Calculations on Ba3AlN3 (P21/c) (temperature: 900, bands: hse06, carriers: electrons, doping: 19) with AMSET without the carriers' screening of phonons (r2SCAN's bands fitted to HSE06's, with spin-orbit coupling) yield a Seebeck coefficient calculated with AMSET at 900 K and an electron concentration of 10¹⁹ cm⁻³ of -551 uV/K, a peak n-type thermoelectric power factor S²σ at 900 K from AMSET of 3.3 μW/(cm K²), a (S²σ)_max along the best-performing axis (n-type, T = 900 K, AMSET) of 6.5 μW/(cm K²), an AMSET peak σS² along the most favourable axis divided by σS² along the least favourable axis at equal n-type doping and 900 K of 4.9 and a zT_max (n-type, 900 K, assumed κ<sub>lat</sub>) of 0.27.

Calculations on Cu<sub>2</sub>S<sub>2</sub>Se<sub>2</sub>SiZn (C2) with AMSET without the carriers' screening of phonons (r2SCAN's bands fitted to HSE06's, with spin-orbit coupling) yield a Seebeck coefficient calculated with AMSET at 900 K and an electron concentration of 10¹⁹ cm⁻³ of -252 uV/K, a polar optical phonon scattering rate of electrons in the pure crystal at 900 K of 86.1 per ps and a polar optical phonon (POP) fraction of intrinsic electron scattering at 900 K of 91 %.

With AMSET without the carriers' screening of phonons (r2SCAN's bands fitted to HSE06's, with spin-orbit coupling), we obtain for Au<sub>3</sub>TaTe<sub>4</sub> (P-43m) (temperature: 900, bands: hse06, carriers: electrons, doping: 19) a Seebeck coefficient calculated with AMSET at 900 K and an electron concentration of 10¹⁹ cm⁻³ of -631 uV/K, a peak n-type thermoelectric power factor S²σ at 900 K from AMSET of 18.8 μW/(cm K²), a (S²σ)_max along the best-performing axis (n-type, T = 900 K, AMSET) of 18.8 μW/(cm K²), an AMSET peak σS² along the most favourable axis divided by σS² along the least favourable axis at equal n-type doping and 900 K of 1.0 and a zT_max (n-type, 900 K, assumed κ<sub>lat</sub>) of 1.24.

Calculations on Ba<sub>2</sub>O<sub>8</sub>Pb<sub>3</sub> (C2/m) (temperature: 900, bands: hse06, carriers: electrons, doping: 19) with AMSET without the carriers' screening of phonons (r2SCAN's bands fitted to HSE06's, with spin-orbit coupling) yield a Seebeck coefficient calculated with AMSET at 900 K and an electron concentration of 10¹⁹ cm⁻³ of -320 uV/K, a peak n-type thermoelectric power factor S²σ at 900 K from AMSET of 2.4 μW/(cm K²), a (S²σ)_max along the best-performing axis (n-type, T = 900 K, AMSET) of 3.1 μW/(cm K²), an AMSET peak σS² along the most favourable axis divided by σS² along the least favourable axis at equal n-type doping and 900 K of 2.0 and a zT_max (n-type, 900 K, assumed κ<sub>lat</sub>) of 0.18.

Calculations on GeSe<sub>4</sub>Sn<sub>3</sub> (Pm) (temperature: 900, bands: hse06, carriers: electrons, doping: 19) with AMSET without the carriers' screening of phonons (r2SCAN's bands fitted to HSE06's, with spin-orbit coupling) yield a Seebeck coefficient calculated with AMSET at 900 K and an electron concentration of 10¹⁹ cm⁻³ of -392 uV/K, a peak n-type thermoelectric power factor S²σ at 900 K from AMSET of 39.9 μW/(cm K²), a (S²σ)_max along the best-performing axis (n-type, T = 900 K, AMSET) of 70.7 μW/(cm K²), an AMSET peak σS² along the most favourable axis divided by σS² along the least favourable axis at equal n-type doping and 900 K of 3.5 and a zT_max (n-type, 900 K, assumed κ<sub>lat</sub>) of 1.31.

With AMSET without the carriers' screening of phonons (r2SCAN's bands fitted to HSE06's, with spin-orbit coupling), we obtain for Cu<sub>2</sub>O<sub>2</sub>Pb (C2/c) (temperature: 900, bands: hse06, carriers: electrons, doping: 19) a Seebeck coefficient calculated with AMSET at 900 K and an electron concentration of 10¹⁹ cm⁻³ of -339 uV/K, a peak n-type thermoelectric power factor S²σ at 900 K from AMSET of 4.6 μW/(cm K²), a (S²σ)_max along the best-performing axis (n-type, T = 900 K, AMSET) of 6.4 μW/(cm K²), an AMSET peak σS² along the most favourable axis divided by σS² along the least favourable axis at equal n-type doping and 900 K of 2.3 and a zT_max (n-type, 900 K, assumed κ<sub>lat</sub>) of 0.32.

Calculations on Ba2HfTe4 (Pbam) (temperature: 900, bands: hse06, carriers: electrons, doping: 19) with AMSET without the carriers' screening of phonons (r2SCAN's bands fitted to HSE06's, with spin-orbit coupling) yield a Seebeck coefficient calculated with AMSET at 900 K and an electron concentration of 10¹⁹ cm⁻³ of -432 uV/K, a peak n-type thermoelectric power factor S²σ at 900 K from AMSET of 5.6 μW/(cm K²), a (S²σ)_max along the best-performing axis (n-type, T = 900 K, AMSET) of 16.8 μW/(cm K²), an AMSET peak σS² along the most favourable axis divided by σS² along the least favourable axis at equal n-type doping and 900 K of 229.3 and a zT_max (n-type, 900 K, assumed κ<sub>lat</sub>) of 0.40.

With AMSET without the carriers' screening of phonons (r2SCAN's bands fitted to HSE06's, with spin-orbit coupling), we obtain for Bi6UO12 (R-3) (temperature: 900, bands: hse06, carriers: electrons, doping: 19) a Seebeck coefficient calculated with AMSET at 900 K and an electron concentration of 10¹⁹ cm⁻³ of -660 uV/K, a peak n-type thermoelectric power factor S²σ at 900 K from AMSET of 0.3 μW/(cm K²), a (S²σ)_max along the best-performing axis (n-type, T = 900 K, AMSET) of 0.8 μW/(cm K²), an AMSET peak σS² along the most favourable axis divided by σS² along the least favourable axis at equal n-type doping and 900 K of 5.6 and a zT_max (n-type, 900 K, assumed κ<sub>lat</sub>) of 0.03.

Calculations on Cd2AsP (P21/c) (temperature: 900, bands: hse06, carriers: electrons, doping: 19) with AMSET without the carriers' screening of phonons (r2SCAN's bands fitted to HSE06's, with spin-orbit coupling) yield a Seebeck coefficient calculated with AMSET at 900 K and an electron concentration of 10¹⁹ cm⁻³ of -424 uV/K, a peak n-type thermoelectric power factor S²σ at 900 K from AMSET of 38.6 μW/(cm K²), a (S²σ)_max along the best-performing axis (n-type, T = 900 K, AMSET) of 41.7 μW/(cm K²), an AMSET peak σS² along the most favourable axis divided by σS² along the least favourable axis at equal n-type doping and 900 K of 1.2 and a zT_max (n-type, 900 K, assumed κ<sub>lat</sub>) of 1.75.

Calculations on MgTe (R-3m) (temperature: 900, bands: hse06, carriers: electrons, doping: 19) with AMSET without the carriers' screening of phonons (r2SCAN's bands fitted to HSE06's, with spin-orbit coupling) yield a Seebeck coefficient calculated with AMSET at 900 K and an electron concentration of 10¹⁹ cm⁻³ of -444 uV/K, a peak n-type thermoelectric power factor S²σ at 900 K from AMSET of 14.0 μW/(cm K²), a (S²σ)_max along the best-performing axis (n-type, T = 900 K, AMSET) of 20.0 μW/(cm K²), an AMSET peak σS² along the most favourable axis divided by σS² along the least favourable axis at equal n-type doping and 900 K of 8.7 and a zT_max (n-type, 900 K, assumed κ<sub>lat</sub>) of 0.81.

With AMSET without the carriers' screening of phonons (r2SCAN's bands fitted to HSE06's, with spin-orbit coupling), we obtain for 2H-BaNiO3 (P63/mmc) (temperature: 900, bands: hse06, carriers: electrons, doping: 19) a Seebeck coefficient calculated with AMSET at 900 K and an electron concentration of 10¹⁹ cm⁻³ of -643 uV/K, a peak n-type thermoelectric power factor S²σ at 900 K from AMSET of 2.7 μW/(cm K²), a (S²σ)_max along the best-performing axis (n-type, T = 900 K, AMSET) of 5.1 μW/(cm K²), an AMSET peak σS² along the most favourable axis divided by σS² along the least favourable axis at equal n-type doping and 900 K of 3.5 and a zT_max (n-type, 900 K, assumed κ<sub>lat</sub>) of 0.23.

Calculations on Zn2BiSb3 (P21/c) with AMSET without the carriers' screening of phonons (r2SCAN's bands fitted to HSE06's, with spin-orbit coupling) yield a Seebeck coefficient calculated with AMSET at 900 K and an electron concentration of 10¹⁹ cm⁻³ of -317 uV/K and a polar optical phonon scattering rate of electrons in the pure crystal at 900 K of 35.6 per ps.

With AMSET without the carriers' screening of phonons (r2SCAN's bands fitted to HSE06's, with spin-orbit coupling), we obtain for Ba<sub>2</sub>C<sub>4</sub>N<sub>2</sub>Sr (P2<sub>1</sub>/c) (temperature: 900, bands: hse06, carriers: electrons, doping: 19) a Seebeck coefficient calculated with AMSET at 900 K and an electron concentration of 10¹⁹ cm⁻³ of -512 uV/K, a peak n-type thermoelectric power factor S²σ at 900 K from AMSET of 5.2 μW/(cm K²), a (S²σ)_max along the best-performing axis (n-type, T = 900 K, AMSET) of 7.2 μW/(cm K²), an AMSET peak σS² along the most favourable axis divided by σS² along the least favourable axis at equal n-type doping and 900 K of 3.7 and a zT_max (n-type, 900 K, assumed κ<sub>lat</sub>) of 0.39.

With AMSET without the carriers' screening of phonons (r2SCAN's bands fitted to HSE06's, with spin-orbit coupling), we obtain for CaPo (P6<sub>3</sub>/mmc) (temperature: 900, bands: hse06, carriers: electrons, doping: 19) a Seebeck coefficient calculated with AMSET at 900 K and an electron concentration of 10¹⁹ cm⁻³ of -448 uV/K, a peak n-type thermoelectric power factor S²σ at 900 K from AMSET of 15.4 μW/(cm K²), a (S²σ)_max along the best-performing axis (n-type, T = 900 K, AMSET) of 16.9 μW/(cm K²), an AMSET peak σS² along the most favourable axis divided by σS² along the least favourable axis at equal n-type doping and 900 K of 1.4 and a zT_max (n-type, 900 K, assumed κ<sub>lat</sub>) of 0.86.

Calculations on LaSc<sub>3</sub>Te<sub>6</sub> (C2/m) (temperature: 900, bands: hse06, carriers: electrons, doping: 19) with AMSET without the carriers' screening of phonons (r2SCAN's bands fitted to HSE06's, with spin-orbit coupling) yield a Seebeck coefficient calculated with AMSET at 900 K and an electron concentration of 10¹⁹ cm⁻³ of -441 uV/K, a peak n-type thermoelectric power factor S²σ at 900 K from AMSET of 15.7 μW/(cm K²), a (S²σ)_max along the best-performing axis (n-type, T = 900 K, AMSET) of 20.2 μW/(cm K²), an AMSET peak σS² along the most favourable axis divided by σS² along the least favourable axis at equal n-type doping and 900 K of 2.0 and a zT_max (n-type, 900 K, assumed κ<sub>lat</sub>) of 0.89.

Calculations on Ag<sub>3</sub>Ge<sub>2</sub>P<sub>6</sub>Si<sub>3</sub> (I-43m) (temperature: 900, bands: hse06, carriers: electrons, doping: 19) with AMSET without the carriers' screening of phonons (r2SCAN's bands fitted to HSE06's, with spin-orbit coupling) yield a Seebeck coefficient calculated with AMSET at 900 K and an electron concentration of 10¹⁹ cm⁻³ of -394 uV/K, a peak n-type thermoelectric power factor S²σ at 900 K from AMSET of 61.1 μW/(cm K²), a (S²σ)_max along the best-performing axis (n-type, T = 900 K, AMSET) of 61.1 μW/(cm K²), an AMSET peak σS² along the most favourable axis divided by σS² along the least favourable axis at equal n-type doping and 900 K of 1.0 and a zT_max (n-type, 900 K, assumed κ<sub>lat</sub>) of 2.60.

With AMSET without the carriers' screening of phonons (r2SCAN's bands fitted to HSE06's, with spin-orbit coupling), we obtain for 2H-Te<sub>2</sub>W (temperature: 900, bands: hse06, carriers: electrons, doping: 19) a Seebeck coefficient calculated with AMSET at 900 K and an electron concentration of 10¹⁹ cm⁻³ of -529 uV/K, a peak n-type thermoelectric power factor S²σ at 900 K from AMSET of 128.4 μW/(cm K²), a (S²σ)_max along the best-performing axis (n-type, T = 900 K, AMSET) of 173.8 μW/(cm K²), an AMSET peak σS² along the most favourable axis divided by σS² along the least favourable axis at equal n-type doping and 900 K of 4.6 and a zT_max (n-type, 900 K, assumed κ<sub>lat</sub>) of 4.60.

Calculations on Ag<sub>3</sub>P<sub>6</sub>Sn<sub>5</sub> (I-43m) (temperature: 900, bands: hse06, carriers: electrons, doping: 19) with AMSET without the carriers' screening of phonons (r2SCAN's bands fitted to HSE06's, with spin-orbit coupling) yield a Seebeck coefficient calculated with AMSET at 900 K and an electron concentration of 10¹⁹ cm⁻³ of -383 uV/K, a peak n-type thermoelectric power factor S²σ at 900 K from AMSET of 44.4 μW/(cm K²), a (S²σ)_max along the best-performing axis (n-type, T = 900 K, AMSET) of 44.4 μW/(cm K²), an AMSET peak σS² along the most favourable axis divided by σS² along the least favourable axis at equal n-type doping and 900 K of 1.0 and a zT_max (n-type, 900 K, assumed κ<sub>lat</sub>) of 2.11.

Calculations on Au<sub>3</sub>NbTe<sub>4</sub> (P-43m) (temperature: 900, bands: hse06, carriers: electrons, doping: 19) with AMSET without the carriers' screening of phonons (r2SCAN's bands fitted to HSE06's, with spin-orbit coupling) yield a Seebeck coefficient calculated with AMSET at 900 K and an electron concentration of 10¹⁹ cm⁻³ of -626 uV/K, a peak n-type thermoelectric power factor S²σ at 900 K from AMSET of 26.9 μW/(cm K²), a (S²σ)_max along the best-performing axis (n-type, T = 900 K, AMSET) of 26.9 μW/(cm K²), an AMSET peak σS² along the most favourable axis divided by σS² along the least favourable axis at equal n-type doping and 900 K of 1.0 and a zT_max (n-type, 900 K, assumed κ<sub>lat</sub>) of 1.64.

With AMSET without the carriers' screening of phonons (r2SCAN's bands fitted to HSE06's, with spin-orbit coupling), we obtain for In18O19 (Imm2) (temperature: 900, bands: hse06, carriers: electrons, doping: 19) a Seebeck coefficient calculated with AMSET at 900 K and an electron concentration of 10¹⁹ cm⁻³ of -248 uV/K, a peak n-type thermoelectric power factor S²σ at 900 K from AMSET of 3.4 μW/(cm K²), a (S²σ)_max along the best-performing axis (n-type, T = 900 K, AMSET) of 5.0 μW/(cm K²), an AMSET peak σS² along the most favourable axis divided by σS² along the least favourable axis at equal n-type doping and 900 K of 1.9 and a zT_max (n-type, 900 K, assumed κ<sub>lat</sub>) of 0.24.

Calculations on YCuZnAs2 (P3m1) (temperature: 900, bands: hse06, carriers: electrons, doping: 19) with AMSET without the carriers' screening of phonons (r2SCAN's bands fitted to HSE06's, with spin-orbit coupling) yield a Seebeck coefficient calculated with AMSET at 900 K and an electron concentration of 10¹⁹ cm⁻³ of -140 uV/K, a peak n-type thermoelectric power factor S²σ at 900 K from AMSET of 66.4 μW/(cm K²), a (S²σ)_max along the best-performing axis (n-type, T = 900 K, AMSET) of 95.2 μW/(cm K²), an AMSET peak σS² along the most favourable axis divided by σS² along the least favourable axis at equal n-type doping and 900 K of 7.9 and a zT_max (n-type, 900 K, assumed κ<sub>lat</sub>) of 1.74.

With AMSET without the carriers' screening of phonons (r2SCAN's bands fitted to HSE06's, with spin-orbit coupling), we obtain for half-Heusler ZrPdPb (F-43m) (temperature: 900, bands: hse06, carriers: electrons, doping: 19) a Seebeck coefficient calculated with AMSET at 900 K and an electron concentration of 10¹⁹ cm⁻³ of -270 uV/K, a peak n-type thermoelectric power factor S²σ at 900 K from AMSET of 121.5 μW/(cm K²), a (S²σ)_max along the best-performing axis (n-type, T = 900 K, AMSET) of 121.5 μW/(cm K²), an AMSET peak σS² along the most favourable axis divided by σS² along the least favourable axis at equal n-type doping and 900 K of 1.0 and a zT_max (n-type, 900 K, assumed κ<sub>lat</sub>) of 2.56.

Calculations on Ni<sub>3</sub>O<sub>14</sub>PdTl<sub>4</sub> (R-3m) (temperature: 900, bands: hse06, carriers: electrons, doping: 19) with AMSET without the carriers' screening of phonons (r2SCAN's bands fitted to HSE06's, with spin-orbit coupling) yield a Seebeck coefficient calculated with AMSET at 900 K and an electron concentration of 10¹⁹ cm⁻³ of -652 uV/K, a peak n-type thermoelectric power factor S²σ at 900 K from AMSET of 10.9 μW/(cm K²), a (S²σ)_max along the best-performing axis (n-type, T = 900 K, AMSET) of 15.7 μW/(cm K²), an AMSET peak σS² along the most favourable axis divided by σS² along the least favourable axis at equal n-type doping and 900 K of 13.9 and a zT_max (n-type, 900 K, assumed κ<sub>lat</sub>) of 0.83.

With AMSET without the carriers' screening of phonons (r2SCAN's bands fitted to HSE06's, with spin-orbit coupling), we obtain for sulvanite-type Cu<sub>3</sub>TaTe<sub>4</sub> (temperature: 900, bands: hse06, carriers: electrons, doping: 19) a Seebeck coefficient calculated with AMSET at 900 K and an electron concentration of 10¹⁹ cm⁻³ of -546 uV/K, a peak n-type thermoelectric power factor S²σ at 900 K from AMSET of 35.6 μW/(cm K²), a (S²σ)_max along the best-performing axis (n-type, T = 900 K, AMSET) of 35.6 μW/(cm K²), an AMSET peak σS² along the most favourable axis divided by σS² along the least favourable axis at equal n-type doping and 900 K of 1.0 and a zT_max (n-type, 900 K, assumed κ<sub>lat</sub>) of 1.94.